Computed values

[DD-RSH-CAM] rhombohedral barium titanate (space group R3m), Ru_i center (remark: a lower state may be missing; less sure for a partly filled d or f shell; this method missed its lab check): (0/1+) thermodynamic transition level above the valence band edge = 4.09 eV, donor ionization energy (0/1+) = 1.10 eV
[harmonic transition-state theory on rev-vdW-DF2] Ta(CH3)3Cl2(ads) → Ta(CH3)3Cl(ads) + Cl(ads) on TaSi2(10-12) (Si termination, Ta precoverage 17.7 nm⁻²), supercell area of 1.53 nm² (remark: this method missed its lab check on clean surfaces' barriers; the layer has a lower arrangement that the search missed; the barrier may be far too high, as the path may not begin at the reactant's lowest pose; the surface itself rearranges; may be too fast, as any rise to the separated fragments isn't counted): reactive sticking coefficient at 300 °C (log10) = 0.0
[DFT-r2SCAN] non-crystalline In-Zn oxide of metal composition In:Zn = 1:2, Zn atom (with a share of the trapped electrons; neighbours O at 1.92, 1.98 and 2.34 Å; nearest metal Zn at 2.51 Å; 1.62 Å from the defect) at an O vacancy (charge 0; the missing O was bonded to 2 In and 2 Zn; nearest metals Zn at 1.5 Å, Zn at 1.6 Å, In at 2.3 Å, In at 2.6 Å and Zn at 2.9 Å) (remark: a learned potential made the glass): Δn_s in the atomic sphere relative to the same atom without the defect = 0.09
[HSE06 on r2SCAN geometries] non-crystalline Ga-Zn oxide of metal composition Ga:Zn = 1:1, O atom (bonded to 2 Ga and 1 Zn; 2.03 Å from the defect) at an O vacancy holding one H (charge +1; as H on metal; the missing O was bonded to 2 Ga and 1 Zn; nearest metals Ga at 1.8 Å, Ga at 1.9 Å, Zn at 2.6 Å, Zn at 2.9 Å and Ga at 3.3 Å) (remark: such values missed their lab check; a learned potential made the glass): ¹⁷O quadrupolar coupling constant C_Q = 5.23 MHz
[HSE06-D3(BJ)//r2SCAN+rVV10] α-quartz SiO2(10-10) with 7.6 vicinal silanols per nm², etch step (*O)3SiF + HF(g) + NH3(g) → (*O)2SiF2 + *OH + NH3(g) (HF breaking the Si-O back bond, with NH3 as the proton's relay), 1.31 nm² cell (remark: the reference surface relaxed to a lower form): calculated pre-reaction bandgap of the thin slab with surface states = 7.34 eV, slab valence band maximum (VBM) including surface states, relative to vacuum, before reaction = -9.11 eV, energy of the lowest unoccupied state of the initial slab, referenced to vacuum = -1.77 eV, calculated HOMO–LUMO gap of the thin slab after the step (including surface states, any gaseous product removed) = 7.25 eV, vacuum-aligned highest occupied level of the product slab, free of gaseous products = -9.26 eV, lowest unoccupied energy level of the slab relative to vacuum after the reaction step and removal of any gaseous product = -2.01 eV
[BEEF-vdW on rescaled rev-vdW-DF2 geometries] H_Si defect 4.5 Å beneath the Mo/Si-terminated tetragonal MoSi2(110) surface, H at the side of the vacancy, vacancy formation included (remark: the same calculation in rev-vdW-DF2 missed its lab check on pure metals): substitution energy of H for Si, H from gaseous ½ H2, Si returned to solid Si = 2.49 eV
[LAK on r2SCAN geometries] non-crystalline In-Ga oxide of metal composition In:Ga = 1:1, O atom (bonded to 1 In and 2 Ga; 3.49 Å from the defect) at interstitial H (charge +1; as a hydroxyl; nearest metals Ga at 2.3 Å, Ga at 2.4 Å, Ga at 2.7 Å, Ga at 2.8 Å and In at 2.9 Å) (remark: such values missed their lab check; a learned potential made the glass): ¹⁷O quadrupolar coupling constant C_Q = 5.66 MHz
[DFT-r2SCAN] non-crystalline In-Zn oxide of metal composition In:Zn = 1:1, O atom (bonded to 4 Zn; 2.85 Å from the defect) at interstitial H (charge -1; as H on metal; nearest metals Zn at 1.6 Å, Zn at 1.7 Å, In at 3.3 Å, Zn at 3.5 Å and In at 3.6 Å) (remark: not checked against measurements; a learned potential made the glass; usually not the lowest form at this charge; without the cell's charged background, about 0.2 eV higher per unit of positive charge; with the core hole its sign may differ): ΔE_B(O 1s, initial state) with respect to the pristine-film O average = -0.42 eV, initial-state contribution to the O 1s binding energy shift, referenced to the same atom with no defect present = -0.41 eV
[DFT-HSE06] hexagonal lanthanum oxide (space group P-3m1), Sc_La center, spin-polarized, total moment 0 μB at charge state 0 and 1 μB at charge state -1: configuration coordinate displacement ΔQ for the 0/-1 transition = 2.81 amu^½ Å, largest atom displacement on changing charge state, 0/-1 = 0.12 Å
[HSE06 at r2SCAN's lattice] cubic yttrium oxide (space group Ia-3), Al_Y center, defect charge +2, C2 point symmetry: average distance between the defect Al atom and 4 neighboring O atoms = 1.840 Å
[optB86b-vdW on r2SCAN geometries] HfN (space group Fm-3m), Ca migration by the vacancy mechanism, on Hf's site, paired with a vacancy of Hf (remark: not checked against measurements; activation energies built on it missed their lab check): barrier to long-range 3D migration = 4.79 eV, energy of the highest solute–vacancy exchange transition state above the lowest-energy solute–vacancy pair = 3.65 eV
[ωB97M-V/SMD//B3LYP-D4] wet-chemical oxidation of the Ge-Ge bond in a Ge(GeH3)(OH)F-GeH3 cluster representing germanium by aqueous PAA (peracetic acid), microsolvated by 3 additional H2O, c(etchant) = 1 mol/L, oxidation in multiple steps (remark: this method missed its lab check): ΔG(separated reactants → reactant complex) at 25 °C = 18.4 kJ/mol, Gibbs free energy of the first transition state (Ge-O bond formation and 3 H transfers) relative to the separated reactants at 25 °C = 55.4 kJ/mol, Gibbs free energy change for forming the intermediate adduct from the separated reactants at 25 °C = 43.6 kJ/mol, ΔG(separated reactants → product complex) at 25 °C = -365.2 kJ/mol
[DFT-r2SCAN] beta-Si3N4 (space group P63/m), Tc on Si's site, net spin 3 μB at charge -4 and 2 μB at charge -5 (remark: one charge is never the lowest (negative U); an unsure charge correction; such values missed their lab check): emission bandwidth at 0 K for hole capture by a center of charge -5 = 0.48 eV
[HSE06 on r2SCAN geometries] amorphous Ga-Zn oxide (Ga:Zn = 5:1), O atom (bonded to 3 Ga; 3.04 Å from the defect) at interstitial H (charge -1; as H on metal; nearest metals Zn at 1.7 Å, Ga at 1.7 Å, Ga at 2.6 Å, Ga at 2.6 Å and Ga at 3.3 Å) (remark: such values missed their lab check; a learned potential made the glass; usually not the lowest form at this charge): ¹⁷O quadrupolar coupling constant C_Q = 6.20 MHz
[PBEsol ΔSCF on r2SCAN geometries] a-SiO2 between two Ru(0001) contacts (1.1 extra O/nm²), added N atom (bonded to 2 Si at 1.65 Å with an angle of 135°; 4.4 Å into the amorphous SiO2 from the electrode's outer plane) at N on O's site (4.4 Å into the amorphous SiO2 from the electrode's outer plane) in a stack (remark: atoms' shifts narrowly missed their lab check; one small model of the interface; the oxide's binding energies are probably too high): N 1s BE (vs. E_F, calibrated to one measured line) = 394.48 eV
[DFT-r2SCAN] magnesium interfacial diffusion at the coincidence-lattice interface of Cu(111) against O-terminated SiO2 α-quartz (0001), 4:1 coincidence cell, rotation angle 0°, SiO2 strained by 2.8% and 2.8% (remark: this method missed its lab check; an idealized interface; the defect probably lies lower away from the interface): segregation energy referenced to the solute's lowest-energy site in bulk Cu (negative values favor segregation) = -3.14 eV
[RPBE] diffusion of copper along the Σ3 (111)[1-10] symmetrical tilt grain boundary in face-centered cubic rhodium (remark: the same calculation in r2SCAN missed its lab check): [1-10] diffusion activation energy, migration plus any defect formation = 2.90 eV, [11-2] diffusion activation energy, migration plus any defect formation = 2.90 eV, change in diffusion activation energy from bulk to boundary (direction of lowest activation energy) = -0.32 eV, Q_gb,min − Q_bulk + E_seg = -0.41 eV
[PBEsol on r2SCAN geometries] TiC (titanium carbide) (space group Fm-3m), interstitial W diffusion (remark: not checked against measurements): barrier to long-range 3D migration = 2.13 eV, ΔE (true interstitial − most stable form, on a host atom's site) = 1.85 eV
[PBEsol + Landauer transport] Si-doped Σ5 (210)[001] symmetric tilt grain boundary in bcc W, occupying W lattice sites, 1.11 solutes per nm² (remark: the same calculation in r2SCAN missed its lab check on pure metals' clean boundaries; the functionals differ widely on the added resistance; may not be converged): ΔRA relative to the clean boundary = 0.020 fΩ m², specific resistance = 1.35 fΩ m², 1 − T̄ (T̄ = mean electron transmission probability) = 55.8 %, Landauer conductance divided by cross-sectional area = 0.4129 ×10¹⁵ S/m²
[DFT-HSE06] c-indium oxide, N_O-H_i associate, overall spin moment 1 μB when the defect charge is +1, 0 μB when it is 0, metastable arrangement when it is 0 (remark: one charge is never the lowest (negative U); such values missed their lab check): E_rel (q = +1, from the q = 0 geometry) = 0.95 eV, Huang-Rhys parameter for charge state +1, from the relaxed geometry of charge state 0 = 29, effective mode energy in charge state +1, one-dimensional +1/0 configuration coordinate = 28 meV, E_rel (q = 0, from the q = +1 geometry) = 1.14 eV, Huang-Rhys parameter for charge state 0, from the relaxed geometry of charge state +1 = 29, effective mode energy in charge state 0, one-dimensional +1/0 configuration coordinate = 36 meV
[BEEF-vdW on rescaled rev-vdW-DF2 geometries] inward diffusive transport of C at the mixed Ni–Si termination of NiSi(111), lattice parameters ordered b < a < c, 1.3 atoms nm⁻² C, C moving from its lowest-energy site at 0–2.15 Å depth to its lowest-energy site at 2.15–4.3 Å depth (remark: not checked against measurements; a host atom moved far off its site; not the effective barrier, as the route passes a lower minimum that would trap the atom): energy of the saddle point relative to the starting site, without zero-point energy = 1.24 eV
[r2SCAN+rVV10] Mo-site Co next to a S-site O in an unsupported 2H-MoS2 monolayer: favored charge state with the Fermi energy at the gap centre = 0.00 e
[HISS] N vacancy close to the Si3N4/Al0.25Ga0.75N interface for the two polar orientations of Al0.25Ga0.75N, 3.3 Å into the Al0.25Ga0.75N from interface 2, the N face, (000-1), of Al0.25Ga0.75N against Si3N4, total charge +2, reaction: H in the N vacancy → the vacancy + H on a nearby anion (remark: one path at one site in one model; not checked against measurements): total-energy change from initial to final state = -0.45 eV
[r2SCAN+rVV10//rev-vdW-DF2] reaction HI* → H* + I* on Mo(110) precovered with 2.3 (Cp) per nm², supercell area of 1.75 nm² (remark: the same calculation in rev-vdW-DF2 missed its lab check on clean surfaces' barriers; any barrier to entering the layer is left out; the saddle is mainly another motion than the bond's breaking): apparent activation barrier, referenced to the gas-phase reactant = -0.93 eV